{"formula": "orthorhombic TlCO₂H", "sg": "Pnna, #52", "case": "(001) slab, 11.7 Å film", "xc": "WC", "E_vac − E_CBM [eV]": 3.06}
{"formula": "TiCu5Au4", "sg": "C2/m", "xc": "LDA", "remark": "doubtful: it includes the strain energy of another functional's geometry", "energy of mixing ΔE_mix (reference states: TiAu₉ and TiCu₉, both in space group C2/m) [meV per atom]": -35.69}
{"formula": "CdZnTe2", "sg": "R3m", "case": "neutral Cd-on-Te antisite (next to 3 Cd and 1 Zn), under -3% of biaxial strain in the (0001) plane ({111} on the underlying cubic axes), 28-atom cell, from the pure elements", "xc": "MACE-MPA-0 (machine-learned potential)", "defect formation enthalpy ΔHf [eV]": 1.22}
{"formula": "tetragonal AuRu₂Nb₂", "sg": "P4/mbm, #127", "xc": "r²SCAN+SOC", "average DOS within approximately ±0.4 eV of the Fermi level [states/eV per atom]": 0.602}
{"formula": "Ni3Al2ZnGa", "sg": "C2/m", "xc": "MACE-MPA-0 (machine-learned potential)", "atomic volume [Å³/atom]": 13.5}
{"formula": "orthorhombic GaInNSb", "sg": "Pmn2₁, #31", "case": "N-site O (O_N), 1 in 8", "xc": "r2SCAN", "average DOS within approximately ±0.4 eV of the Fermi level [states/eV per atom]": 0.195}
{"formula": "rhombohedral Co₃Ti₄", "sg": "R3̄, #148", "case": "Ti-site Sc (Sc_Ti) (next to 7 Co and 7 Ti), 1 in 16", "xc": "BEEF-vdW", "remark": "doubtful: it includes the strain energy of another functional's geometry", "ΔE_sub [eV]": 0.18}
{"formula": "tetragonal Al₂VNb", "sg": "P4/mmm, #123", "case": "neutral vanadium vacancy (Vac_V), 32-atom cell, from the pure elements", "xc": "HSE06", "remark": "doubtful: it includes the strain energy of another functional's geometry", "defect formation enthalpy ΔHf [eV]": 1.34}
{"formula": "tetragonal W₃Nb₂Ta", "sg": "P4/mmm, #123", "case": "(110) slab, 6.8 Å film", "xc": "r2SCAN", "vacuum work function [eV]": 4.75}
{"formula": "inverse perovskite Ba₃SiO", "case": "(001) slab, 3.7 Å film", "xc": "SG4", "E_vac − E_CBM [eV]": 1.84}
{"formula": "FeB-type ZrGe", "xc": "LDA", "remark": "doubtful: it includes the strain energy of another functional's geometry", "E_f [eV per atom]": -0.88}
{"formula": "orthorhombic Cu₈Ag₈PO₁₁", "sg": "C222, #21", "xc": "HSE06", "remark": "doubtful: the cells may be in different spin or electronic states, so their differences needn't come from the stated change", "average DOS within approximately ±0.4 eV of the Fermi level [states/eV per atom]": 0.221}
{"formula": "WAlO4", "sg": "Cmmm", "case": "(100) surface, 15.9 Å film", "xc": "HSE06", "average DOS within approximately ±0.2 eV of the Fermi level [states/eV per atom]": 0.065}
{"formula": "filled β-Mn-type Pd₂Mo₃N", "case": "N-site O (O_N), 1 in 4", "xc": "r2SCAN", "average DOS within approximately ±0.4 eV of the Fermi level [states/eV per atom]": 0.494}
{"formula": "orthorhombic Zn₃Pt₃Sc₂Zr", "sg": "Amm2, #38", "xc": "PBEsol", "K0 [GPa]": 132}
{"formula": "cubic Ir₄WMo₃Zr₄Hf₄", "sg": "P4̄3m, #215", "xc": "PBEsol+DMFT", "highest long-lived on-site d-electron moment in the paramagnetic (PM) phase [μ_B]": 0.178, "largest instantaneous d-shell magnetic moment [μ_B]": 1.684, "ratio of the quasiparticle effective mass to the band mass": 1.060}